DFT results

a dielectric-dependent hybrid+SOC gives YScO3/SrZrO3 (substrate: BiScO3(001)) (remark: this method failed a lab check: barrier for electrons) a conduction band offset of the second layer with respect to the first layer of -1.14 eV.
r2SCAN+rVV10 with HSE06 band edges gives P42/mnm RuO2(110) on Fm-3m AgCl(100) (remark: this method failed a lab check: a barrier's change between two metals on one substrate) an n-type Schottky barrier height of 1.24 eV and a p-type Schottky barrier height of 1.12 eV.
r²SCAN predicts that orthorhombic Cd4OS3 in Pmn21 has a modulus of rigidity (G) of 17 GPa and a Young's modulus of 46 GPa.
r2SCAN+rVV10 predicts that the Pa-3 MgSe2(110)/I41/amd HfSiO4(101) interface has a work of separation of 1.53 J m-2, a shortest nearest-neighbour distance across the interface of 2.01 Å and an interfacial dipole shift of 2.12 eV.
r2SCAN+rVV10 gives the Fm-3m Pt(100)/P4/nmm PbClF(001) interface (remark: this method failed a lab check: work of separation) a work of separation of 0.935 J m-2.
r2SCAN+rVV10 with HSE06 band edges predicts that WTe2 on PtSe2 (remark: this method failed a lab check: barrier for holes) has a valence band offset of the bottom layer with respect to the top layer of -0.996 eV.
r2SCAN+rVV10 with HSE06 band edges gives a bilayer with InOBr on top of ZrS2 a conduction band offset of the top layer with respect to the bottom layer of 0.717 eV.
r2SCAN+rVV10 gives the P63/mmc Ta2GaC(0001)/Pnma CaTiO3(100) interface (remark: this method failed a lab check: work of separation) a work of separation of 2.47 J m-2.
r2SCAN+rVV10 predicts that Fm-3m Ca(111) on R-3m MgCN2(01-12) has a shortest nearest-neighbour distance across the interface of 2.46 Å and an interfacial dipole shift of 0.866 eV.
r2SCAN+rVV10 with HSE06 band edges gives Pm-3m CsPbCl3(100) on I-4 Cu2ZnSnS4(100) a valence band offset of the film with respect to the substrate of 0.539 eV and a conduction band offset of the film with respect to the substrate of 0.762 eV.
r2SCAN+rVV10 with HSE06 band edges predicts that F-43m AlAs(110) with a F-43m ZnSe(110) overlayer has a valence band offset of the film with respect to the substrate of -0.535 eV and a conduction band offset of the film with respect to the substrate of -0.173 eV. Measurements on the interface of AlAs with ZnSe find a valence band offset of 0.2 eV (in size, (001) face, Se-rich interface).
r2SCAN+rVV10 gives P63/mcm Ta5N6(0001) on Pnma GeSe(100) a shortest nearest-neighbour distance across the interface of 2.59 Å and an interfacial dipole shift of 0.276 eV.
r2SCAN+rVV10 gives BiI3 on HfNBr an Eb of 10.7 meV/Å^2, a d_int of 3.67 Å and a dipole-induced potential step at the interface of 0.0290 eV.
r2SCAN+rVV10 gives I4/mcm Mo5Si3(110) on P63/mmc AgCoO2(0001) a shortest nearest-neighbour distance across the interface of 2.31 Å and an interfacial dipole shift of 0.0646 eV.
r2SCAN+rVV10 with HSE06 band edges predicts that Ia-3 Lu2O3(110) contacted by Pm-3m FeCo(110) (remark: this method failed a lab check: a barrier's change between two metals on one substrate) has an n-type Schottky barrier height of 2.14 eV and a p-type Schottky barrier height of 3.57 eV.
r2SCAN+rVV10 with HSE06 band edges predicts that F-43m BP(110) with a P63/mmc GaS(0001) overlayer has a valence band offset of the film with respect to the substrate of -0.0949 eV and a conduction band offset of the film with respect to the substrate of 0.232 eV.